Crystal  Space group  Method  Reflectivity for light of wavelength 450 nm [%]  Reflectivity for light of wavelength 550 nm [%]  Reflectivity for light of wavelength 633 nm [%]  Reflectivity for light of wavelength 650 nm [%]
MoV3Nb2  No. 166  r²SCAN  64  62  62  63
Ga8Cu3Pd  No. 221  r²SCAN  76  64  62  64
Sr2RhIrN2  Pmmm  r²SCAN  41  41  52  55
Cu2CeSi2  No. 139  r²SCAN  49  51  54  54
Pt8SrBaB2  No. 191  r²SCAN  48  54  56  56
Ti3ZrN4  No. 65  r²SCAN  23  75  86  88
Sn2NiMgLa  No. 129  r²SCAN  46  50  52  52
Y2Rh2ZnAl  Ibam  r²SCAN  54  53  60  62
VOSe  No. 156  r2SCAN+rVV10  37  41  33  32
Zn2AgRh  No. 123  r²SCAN  48  48  47  47
LaFe2Si2  I4/mmm  r²SCAN  45  45  49  48
PdZr2Si2  No. 12  r²SCAN  45  50  52  52
ScB2C2  No. 55  r²SCAN  25  25  33  35
BaMgGe  P4/nmm  r²SCAN  46  51  50  50
Bi4La5Sb  No. 87  r2SCAN+rVV10  39  38  36  36
PtYCa2  No. 38  r²SCAN  50  61  66  67